First-principles data

| Formula | Space group | Functional | Result |
|---|---|---|---|
| Pt7Au | Fm-3m | DFT (PBEsol) | shear modulus (Hill average) 65.05 GPa; Young's modulus (Hill average) 180.8 GPa; elastic constant C11 327.4 GPa; elastic constant C12 244.8 GPa; elastic constant C44 88.22 GPa; Poisson's ratio (Hill average) 0.389 |
| CaAg2SnSe4 | I-4 | PET-OMat-S (machine-learned potential) | shear modulus (Hill average) 8.95 GPa; Young's modulus (Hill average) 24.92 GPa; elastic constant C11 44.00 GPa; elastic constant C12 34.76 GPa; elastic constant C13 34.67 GPa; elastic constant C33 50.41 GPa |